Computed values

1. monoclinic hafnium dioxide, S_O-Sn_Hf complex: PBE0 (remark: the host may rearrange around S_O–Sn_Hf(+6); S_O–Sn_Hf(+6) may not be converged; the host may rearrange around S_O(+6); S_O(+6) may not be converged; a level of S_O–Sn_Hf may be missing) association energy (positive = bound) for S_O^{6+} + Sn_Hf^{0} ⇌ (S_O-Sn_Hf)^{6+} 0.31 eV